First-principles data

We ran r2SCAN on in-plane diffusion of F in the Σ3 (111)/[1-10] symmetric tilt GB of BCC W (remark: this method missed its lab check) and found that its energy of F in the substitutional position above its ground-state configuration there is 0.61 eV and its interstitial fluorine energy relative to the most stable fluorine state there is 0.00 eV. We ran RPBE on F diffusion in bulk fcc Al (remark: the same calculation in r2SCAN missed its lab check) and found that its energy of F in the substitutional position above its ground-state configuration there is 0.00 eV, its relative stability of the F_Al–V_Al pair (energy above the most stable F state there) is 0.05 eV and its interstitial fluorine energy relative to the most stable fluorine state there is 0.28 eV.